Simulation summary

cubic Cu$_{7}$S$_{4}$ (P$\bar{4}$3m) (element: Cu, temperature: 600, vacancies: 0) was studied in PET-MAD corrected by r²SCAN, by classical dynamics, where its logarithm of the copper tracer diffusion coefficient D* (or its upper limit) in the pristine crystal at 600 K equals -5.28 log₁₀ of cm²/s and its activation energy of copper self-diffusion in the defect-free crystal from molecular dynamics with a DFT-corrected interatomic potential equals 0.22 eV.